First-principles data

crystal	system	method	zero-point energy correction to the activation energy from the adsorbed state [eV]	ΔE$_{ZPE}$ of the TS with respect to the separated reactants [eV]	ZPE correction to the adsorption energy of the unreacted adsorbed state [eV]	zero-point energy correction to the reaction energy from the separated reactants to the product [eV]
bare Si(001)-2×1 in a supercell containing four dimers	reaction SiH3CH3(g) → SiH2CH3* + H* (dissociative adsorption) at the two atoms of one dimer (bare Si and bare Si), surface cell area 1.18 nm²	r2SCAN+rVV10	-0.01	0.01	0.02	0.05